First-principles data

vertical GeS/WSe₂ heterostructure of monolayers by HSE06 with r2SCAN's spin-orbit shift => calculated bandgap of WSe₂ 1.72 eV, calculated bandgap of GeS 2.38 eV